First-principles data

ωB97M-V//ωB97X-D3(BJ) run on gas-phase ion-pair dissociation e⁻ + AsO2H → AsO2⁺ + H⁻ + e⁻ (remark: not checked against measurements) finished: thermochemical threshold at 0 K = 12.14 eV
B2GP-PLYP-D3(BJ)//ωB97X-D3(BJ) run on the gas-phase dissociative electron attachment e⁻ + AlMe2(NMe2) → AlMe(NMe2)⁻ + CH3 (remark: not checked against measurements) finished: thermochemical threshold at 0 K = 2.59 eV
CCSD(T)//ωB97X-D3(BJ) run on gas-phase dissociative electron attachment e⁻ + Si(OMe)4 → Si(OMe)3⁻ + OCH3 (remark: not checked against measurements) finished: thermochemical threshold at 0 K = 3.99 eV
ωB97M-V//ωB97X-D3(BJ) run on dissociative ionization of gas-phase TaCl4(OSiH3) by electron impact to give TaCl3(OSiH3)⁺ + Cl + 2e⁻ (remark: not checked against measurements) finished: thermochemical threshold at 0 K = 10.38 eV
ωB97M-V//ωB97X-D3(BJ) run on gas-phase dissociative electron attachment e⁻ + guan → (CH3)2CHNCNCH(CH3)2⁻ + NMe2, parent molecule: the neutral radical of the N,N'-diisopropyl-2-dimethylamidoguanidinato ligand (remark: not checked against measurements) finished: thermochemical threshold at 0 K = 1.23 eV
r2SCAN-D4//ωB97X-D3(BJ) run on gas-phase dissociative ionization e⁻ + MgEt(NH2) → Mg(NH2)⁺ + C2H5 + 2 e⁻ (remark: not checked against measurements) finished: thermochemical threshold at 0 K = 9.28 eV
CCSD(T)//ωB97X-D3(BJ) run on gas-phase negative ion formation via e⁻ + MoOClBr → MoOCl⁻ + Br (remark: not checked against measurements; some of this molecule's thresholds have a large triples correction; a ground state's spin is unsure) finished: thermochemical threshold at 0 K = 2.23 eV
B2GP-PLYP-D3(BJ)//ωB97X-D3(BJ) run on the gas-phase dissociative electron attachment e⁻ + Pt(CO)2(PF3) → Pt(CO)(PF3)⁻ + CO (remark: not checked against measurements) finished: thermochemical threshold at 0 K = 0.24 eV
PBE0-D3(BJ)//ωB97X-D3(BJ) run on gas-phase ion-pair dissociation e⁻ + SbHCl → SbH⁺ + Cl⁻ + e⁻ (remark: not checked against measurements) finished: thermochemical threshold at 0 K = 8.36 eV
PBE0-D3(BJ)//ωB97X-D3(BJ) run on the gas-phase dissociative electron attachment e⁻ + NiOF → NiF⁻ + O (remark: not checked against measurements; a ground state's spin is unsure) finished: thermochemical threshold at 0 K = 2.45 eV
ωB97M-V//ωB97X-D3(BJ) run on gas-phase dissociative electron attachment e⁻ + n-C6H14 → CH3CH2CHCH2CH2CH3⁻ + H, parent molecule: hexane (remark: not checked against measurements) finished: thermochemical threshold at 0 K = 4.19 eV
r2SCAN-D4//ωB97X-D3(BJ) run on gas-phase dissociative ionization e⁻ + TeH(SMe) → TeH + SMe⁺ + 2 e⁻ (remark: not checked against measurements) finished: thermochemical threshold at 0 K = 11.09 eV
ωB97M-V//ωB97X-D3(BJ) run on gas-phase ion-pair formation e⁻ + InH2(tBu) → InH2⁻ + tBu⁺ + e⁻ (remark: not checked against measurements) finished: thermochemical threshold at 0 K = 7.46 eV
ωB97M-V//ωB97X-D3(BJ) run on the gas-phase dissociative electron attachment e⁻ + HCS → CH⁻ + S (remark: not checked against measurements) finished: thermochemical threshold at 0 K = 4.80 eV
PBE0-D3(BJ)//ωB97X-D3(BJ) run on gas-phase electron-impact dissociative ionization e + SbCl2(NCO) → SbCl2⁺ + NCO + 2e (remark: not checked against measurements) finished: thermochemical threshold at 0 K = 11.65 eV
B2GP-PLYP-D3(BJ)//ωB97X-D3(BJ) run on dissociative electron attachment to gas-phase InCl2(NiPr2) yielding Cl⁻ and InCl(NiPr2) (remark: not checked against measurements) finished: thermochemical threshold at 0 K = 0.22 eV
B2GP-PLYP-D3(BJ)//ωB97X-D3(BJ) run on gas-phase dissociative ionization e⁻ + Ir(hfac)(CO) → Ir(CO)⁺ + hfac + 2 e⁻, hfac: hexafluoroacetylacetonato (remark: not checked against measurements) finished: thermochemical threshold at 0 K = 12.66 eV
r2SCAN-D4//ωB97X-D3(BJ) run on the gas-phase dissociative ionization e⁻ + Ru(CO)3(thf) → Ru(CO)3⁺ + THF + 2 e⁻, thf: tetrahydrofuran (remark: not checked against measurements) finished: thermochemical threshold at 0 K = 9.02 eV
ωB97M-V//ωB97X-D3(BJ) run on gas-phase negative ion formation via e⁻ + C2H5Cl → C2H5⁻ + Cl, parent molecule: chloroethane (remark: not checked against measurements) finished: thermochemical threshold at 0 K = 3.85 eV
CCSD(T)//ωB97X-D3(BJ) run on gas-phase negative ion formation via e⁻ + SnO(OH) → Sn(OH)⁻ + O (remark: not checked against measurements) finished: thermochemical threshold at 0 K = 2.63 eV
CCSD(T)//ωB97X-D3(BJ) run on appearance of Cl⁺ from gaseous IrH2Cl2 under electron impact (co-products: IrH2Cl + 2 e⁻) (remark: not checked against measurements) finished: thermochemical threshold at 0 K = 16.25 eV
r2SCAN-D4//ωB97X-D3(BJ) run on dissociative (e,2e) ionization of gas-phase Ni(C2H4)(CO) to CO⁺ and neutral Ni(C2H4) (remark: not checked against measurements) finished: thermochemical threshold at 0 K = 16.32 eV
r2SCAN-D4//ωB97X-D3(BJ) run on gas-phase dissociative ionization e⁻ + AlH2Ph → AlH2 + Ph⁺ + 2 e⁻ (remark: not checked against measurements) finished: thermochemical threshold at 0 K = 11.90 eV
PBE0-D3(BJ)//ωB97X-D3(BJ) run on the gas-phase dissociative ionization e⁻ + Ta(OEt)5 → Ta(OEt)4⁺ + OEt + 2 e⁻ (remark: not checked against measurements; a structure keeps a stray imaginary mode) finished: thermochemical threshold at 0 K = 8.51 eV
B2GP-PLYP-D3(BJ)//ωB97X-D3(BJ) run on gas-phase dissociative electron attachment e⁻ + OtBu → Me2CO + CH3⁻, parent molecule: tert-butoxyl radical (remark: not checked against measurements) finished: thermochemical threshold at 0 K = 0.03 eV
ωB97M-V//ωB97X-D3(BJ) run on the gas-phase dissociative ionization e⁻ + C6H5I → C6H4I⁺ (SMILES Ic1[c]cccc1) + H + 2 e⁻, parent molecule: iodobenzene finished: thermochemical threshold at 0 K = 13.03 eV
ωB97M-V//ωB97X-D3(BJ) run on gas-phase dissociative ionization e⁻ + TiEtCl → TiCl⁺ + C2H5 + 2 e⁻ (remark: not checked against measurements) finished: thermochemical threshold at 0 K = 9.46 eV
r2SCAN-D4//ωB97X-D3(BJ) run on gas-phase dissociative attachment (e + Ru(C2H4)(CO)3 → C2H4 + Ru(CO)3⁻) (remark: not checked against measurements) finished: thermochemical threshold at 0 K = -0.39 eV
B2GP-PLYP-D3(BJ)//ωB97X-D3(BJ) run on gas-phase electron-impact dissociative ionization AuO + e⁻ → O⁺ + Au + 2e⁻ (remark: not checked against measurements; includes a large, rough spin-orbit shift) finished: thermochemical threshold at 0 K = 15.70 eV
ωB97M-V//ωB97X-D3(BJ) run on the gas-phase dissociative ionization e⁻ + SO(OH)2 → SO(OH) + OH⁺ + 2 e⁻, parent molecule: sulfurous acid (remark: not checked against measurements) finished: thermochemical threshold at 0 K = 16.12 eV
ωB97M-V//ωB97X-D3(BJ) run on Ir(O2CH) + rearranged O2CH⁺ + 2e⁻ channel in the electron ionization of gas-phase Ir(O2CH)2 (remark: not checked against measurements; a ground state's spin is unsure) finished: thermochemical threshold at 0 K = 12.49 eV
B2GP-PLYP-D3(BJ)//ωB97X-D3(BJ) run on gas-phase dissociative electron attachment e⁻ + ZrCl3(OPh) → ZrCl2(OPh) + Cl⁻ (remark: not checked against measurements) finished: thermochemical threshold at 0 K = 1.52 eV